Calculations on Tl-doped Ag (dilute limit, +0.2 GPa, 370 °C) with our DFT code (LDA) (remark: positive pressure is hydrostatic tension) yield an impurity–vacancy binding energy of 0.202 eV, a migration barrier for solute–vacancy exchange of 0.398 eV, a solute tracer diffusion activation energy of 1.74 eV and a log10 solute diff. coeff. (cm2/s) of -15.58.
Calculations on Sb in Ag at 250 °C and −0.5 GPa with our DFT code (LDA) (remark: positive pressure is hydrostatic tension) yield an impurity–vacancy binding energy of 0.399 eV, a migration barrier for solute–vacancy exchange of 0.546 eV, an attempt frequency Γ<sub>0</sub> of 2.33 THz and a log10 solute diff. coeff. (cm2/s) of -17.72.
With DFT-PBEsol, we obtain for Sb-doped Rh (dilute limit, −1.5 GPa, 150 °C) (remark: positive pressure is hydrostatic tension) an impurity–vacancy binding energy of 0.428 eV, a migration barrier for solute–vacancy exchange of 0.887 eV and an impurity relaxation volume of 5.52 Å^3.
Calculations on Sb-doped Cu (dilute limit, −0.7 GPa, 430 °C) with VASP (PBE) (remark: positive pressure is hydrostatic tension) yield an impurity–vacancy binding energy of 0.521 eV, a migration barrier for solute–vacancy exchange of 0.445 eV, a solute tracer diffusion activation energy of 1.44 eV and a log10 solute diff. coeff. (cm2/s) of -12.34.
With DFT-PBEsol, we obtain for Sn-doped Cu (dilute limit, −1.5 GPa, 370 °C) (remark: positive pressure is hydrostatic tension) an impurity–vacancy binding energy of 0.377 eV and an attempt frequency Γ<sub>0</sub> of 3.15 THz.
Calculations on Pb in Ag at 360 °C and +0.6 GPa with our DFT code (LDA) (remark: positive pressure is hydrostatic tension) yield an impurity–vacancy binding energy of 0.426 eV, an attempt frequency Γ<sub>0</sub> of 1.74 THz and a log10 solute diff. coeff. (cm2/s) of -13.99.
With our DFT code (LDA), we obtain for In in Ir at 175 °C and −0.3 GPa (remark: positive pressure is hydrostatic tension) an impurity–vacancy binding energy of 0.288 eV, an impurity relaxation volume of 4.22 Å^3, an attempt frequency Γ<sub>0</sub> of 2.80 THz and a log10 solute diff. coeff. (cm2/s) of -47.06.
With DFT-PBEsol, we obtain for Ta-doped Cu (dilute limit, −0.8 GPa, 550 °C) (remark: positive pressure is hydrostatic tension) an impurity–vacancy binding energy of 0.0523 eV, an impurity relaxation volume of 7.84 Å^3 and an attempt frequency Γ<sub>0</sub> of 3.53 THz.
Calculations on Sc in the Cu matrix at 245 °C with VASP (PBE) yield an impurity–vacancy binding energy of 0.227 eV, an impurity relaxation volume of 10.2 Å^3, a solute tracer diffusion activation energy of 1.59 eV and a log10 solute diff. coeff. (cm2/s) of -17.49.
With DFT-PBEsol, we obtain for Tl in Cu at 100 °C and −1.5 GPa (remark: positive pressure is hydrostatic tension) an impurity–vacancy binding energy of 0.418 eV, a migration barrier for solute–vacancy exchange of 0.299 eV and an impurity relaxation volume of 11.5 Å^3.
Calculations on Al-doped Ag (dilute limit, −1.5 GPa, 400 °C) with DFT-PBEsol (remark: positive pressure is hydrostatic tension) yield an impurity–vacancy binding energy of 0.0124 eV, an impurity relaxation volume of -2.45 Å^3 and an attempt frequency Γ<sub>0</sub> of 2.50 THz.
Calculations on Pb in the Al matrix at 145 °C with DFT-PBEsol yield an impurity–vacancy binding energy of 0.390 eV and an attempt frequency Γ<sub>0</sub> of 1.54 THz.
Calculations on Ga in Ag at 415 °C and −1.5 GPa with VASP (PBE) (remark: positive pressure is hydrostatic tension) yield an impurity–vacancy binding energy of 0.0820 eV, an impurity relaxation volume of -2.29 Å^3, a solute tracer diffusion activation energy of 1.43 eV and a log10 solute diff. coeff. (cm2/s) of -12.56.
Calculations on Bi-doped Ag (dilute limit, +1.5 GPa, 320 °C) with our DFT code (LDA) (remark: positive pressure is hydrostatic tension) yield an impurity–vacancy binding energy of 0.424 eV, an attempt frequency Γ<sub>0</sub> of 2.00 THz and a log10 solute diff. coeff. (cm2/s) of -13.91.
With VASP (PBE), we obtain for In-doped Ag (dilute limit, −1.5 GPa, 480 °C) (remark: positive pressure is hydrostatic tension) an impurity–vacancy binding energy of 0.0965 eV, a migration barrier for solute–vacancy exchange of 0.407 eV, an attempt frequency Γ<sub>0</sub> of 1.70 THz and a log10 solute diff. coeff. (cm2/s) of -12.07.
With DFT-PBEsol, we obtain for Ge-doped Cu (dilute limit, +0.4 GPa, 520 °C) (remark: positive pressure is hydrostatic tension) an impurity–vacancy binding energy of 0.230 eV and a migration barrier for solute–vacancy exchange of 0.534 eV.
Calculations on Nb-doped Cu (dilute limit, −1.5 GPa, 550 °C) with our DFT code (LDA) (remark: positive pressure is hydrostatic tension) yield an impurity–vacancy binding energy of 0.199 eV, an impurity relaxation volume of 8.28 Å^3, an attempt frequency Γ<sub>0</sub> of 5.53 THz and a log10 solute diff. coeff. (cm2/s) of -14.37.
Calculations on Au in Al at 245 °C and +0.4 GPa with our DFT code (LDA) (remark: positive pressure is hydrostatic tension) yield an impurity–vacancy binding energy of 0.150 eV, a migration barrier for solute–vacancy exchange of 0.533 eV, an attempt frequency Γ<sub>0</sub> of 0.752 THz and a log10 solute diff. coeff. (cm2/s) of -13.42.
Calculations on Pb in Rh at 250 °C with VASP (PBE) yield an impurity–vacancy binding energy of 0.459 eV, an impurity relaxation volume of 8.44 Å^3, an attempt frequency Γ<sub>0</sub> of 2.09 THz and a log10 solute diff. coeff. (cm2/s) of -28.48.
Calculations on Hf in Cu at 300 °C and −0.8 GPa with our DFT code (LDA) (remark: positive pressure is hydrostatic tension) yield an impurity–vacancy binding energy of 0.357 eV, an impurity relaxation volume of 10.6 Å^3, an attempt frequency Γ<sub>0</sub> of 3.88 THz and a log10 solute diff. coeff. (cm2/s) of -18.01.
With VASP (PBE), we obtain for Zn in Ag at 350 °C and +0.7 GPa (remark: positive pressure is hydrostatic tension) an impurity–vacancy binding energy of 0.0136 eV, an impurity relaxation volume of -2.96 Å^3, an attempt frequency Γ<sub>0</sub> of 1.09 THz and a log10 solute diff. coeff. (cm2/s) of -12.27.